First-principles data

cleavage of the Zn–O bond in the Zn(OH)(H₂O)₂–OZn(OH)(H₂O)₂ cluster (a model of In, Ga, Zn or Sn oxide, e.g. IGZO or ITO) by aqueous H₂PO₄⁻, 3 further explicit waters, etchant at 1 mol/L, an alternative to the lowest path found, a path on which the metal first binds the new group | ωB97M-V/SMD//B3LYP-D4 (remark: this method missed its lab check; the metal has fewer neighbors than in many solids, so may react far more easily than its film; the metal may hold too few waters; ωB97M-V's barriers on metals are below measured ones; forms with a further bridge, which can be much lower, were left out) | effective activation Gibbs energy at 25 °C (maximum rise above the lowest preceding minimum, reactants included): 33.7 kJ/mol